Calculated properties

- U2MnCo3Si4 (P-4m2): r2SCAN total magnetic moment per atom 0.25 Bohr magnetons per atom
- Fe15Ge (Cmmm): r2SCAN total magnetic moment per atom 2.43 Bohr magnetons per atom
- Fe-1212 (Sr2YCu2FeO7) (Ima2): r2SCAN+U total magnetic moment per atom 0.00 Bohr magnetons per atom
- Ce3Ni2Ga2 (Pbcm): r2SCAN total magnetic moment per atom 0.43 Bohr magnetons per atom